cubic diamond (C), Be substitutional adjacent to a lattice vacancy (Be_C–Va_C), charge -2, spin 1, about C3v symmetry, nucleus: C with 4 C at 1.54 Å, 2.46 Å from the atom with the most spin, mean of 6 alike by r²SCAN on HSE06 geometries (remark: in a test radical the isotropic part was over 25% off the all-electron value) -> isotropic ¹³C hyperfine coupling a 13.5 MHz, axial ¹³C hyperfine coupling b (A∥ = a + 2b) 1.90 MHz
zinc blende SiC, Si-site B adjacent to antisite C on the Si sublattice (B_Si–C_Si), 3C polytype, charge 0, spin 1/2, about Cs symmetry, nucleus: C with 1 C at 1.57 Å and 2 Si at 1.91 Å, with the most spin by PBEsol on HSE06 geometries -> isotropic ¹³C hyperfine coupling a 69.9 MHz, axial ¹³C hyperfine coupling b (A∥ = a + 2b) 51.6 MHz, net spin on the atom (in its Voronoi cell) 0.562 electrons